SevenNet-l3i5+D3(BJ) (machine-learned potential) gives Hf2TiS4Se2 [P3m1] a minimum optical phonon frequency ω_min at the Γ point (imaginary modes negative) of 23.36 cm-1.
DFT (PBEsol) predicts that ordered CdS0.25Se0.5Te0.25 [P-4m2, tetragonal] has a minimum optical phonon frequency ω_min at the Γ point (imaginary modes negative) of 31.79 cm-1.
N12 predicts that CaYC4 [Cmmm, orthorhombic] (+3% uniaxial deformation along [001]) has a minimum optical phonon frequency ω_min at the Γ point (imaginary modes negative) of -130.7 cm-1.
rVV10 predicts that ordered PtS1.25Se0.75 [Pm, monoclinic] has a minimum optical phonon frequency ω_min at the Γ point (imaginary modes negative) of 33.69 cm-1.
DFT-LDA gives SrCa2As2 [P-3m1, trigonal] a minimum optical phonon frequency ω_min at the Γ point (imaginary modes negative) of 99.15 cm-1.
r2SCAN meta-GGA gives Rb3TaSe2Po2 [Fmm2] a minimum optical phonon frequency ω_min at the Γ point (imaginary modes negative) of 34.15 cm-1, an average high-frequency dielectric constant of 4.265 and an isotropically averaged refractive index n(λ → ∞) of 2.065.
PBEsol+D3(BJ) predicts that Ag3SO4F [P-43m] has a minimum optical phonon frequency ω_min at the Γ point (imaginary modes negative) of 16.35 cm-1.
r2SCAN meta-GGA gives BeAg2I4 [I-42m, tetragonal] a minimum optical phonon frequency ω_min at the Γ point (imaginary modes negative) of 27.15 cm-1, a directionally averaged lattice thermal conductivity κL at 300 K of 0.495 W/m-K, a lattice thermal conductivity perpendicular to the c axis at 300 K of 0.428 W/m-K, a lattice thermal conductivity parallel to c (300 K) of 0.629 W/m-K and an orientation-averaged phonon thermal conductivity at 300 K for isotopically pure material of 0.495 W/m-K.